Computed values

[r2SCAN+rVV10] CV3(010) (Cmcm), 12.6 Å film: γ_surf = 3.36 J/m²
[DFT-r2SCAN] RhPtCu2 (R3m), (11-20) surface, 4.0 Å film: γ_surf = 2.09 J/m²
[PET-OMat-S+D3(BJ) (machine-learned potential)] HgS3Zn2(11-20) (P3m1), 9.7 Å film: γ_surf = 0.49 J/m²
[r2SCAN+SOC] B12Zr(001) (Fm-3m), 3.7 Å film: γ_surf = 3.85 J/m²
[PET-OMat-S (machine-learned potential)] Sr2FeNbO6 (P21/c), (010) surface, 8.3 Å film (remark: not the ground state; doubtful): γ_surf = 1.04 J/m²
[DFT-HSE06] GeSiSrZn2(100) (I4mm), 6.5 Å film (remark: doubtful: it includes the strain energy of another functional's geometry): γ_surf = 0.90 J/m²
[MS1] Cd2Pb4S3Se3(010) (C2/m), 6.2 Å film (remark: doubtful: it includes the strain energy of another functional's geometry): γ_surf = 0.50 J/m²
[SevenNet-l3i5 (machine-learned potential)] CoRh4(001) (C2/m), 5.6 Å film: γ_surf = 1.51 J/m²
[r2SCAN+SOC] CrRu2(001) (C2/m), 6.0 Å film (remark: doubtful: it includes the strain energy of another functional's geometry): γ_surf = 2.66 J/m²
[DFT-PBEsol] FLa2NSe(110) (C2/m), 3.8 Å film (remark: doubtful: the cells may differ in a second way, such as a distortion that only some of them made, so their differences needn't come from the stated change): γ_surf = 0.87 J/m²
[DFT (LDA)] PdNiIn3 (P-3m1), (10-10) surface, 7.7 Å film (remark: doubtful: it includes the strain energy of another functional's geometry): γ_surf = 1.53 J/m²
[HSEsol] InScSe3Zn(010) (P21/m), 5.8 Å film (remark: doubtful: it includes the strain energy of another functional's geometry): γ_surf = 0.52 J/m²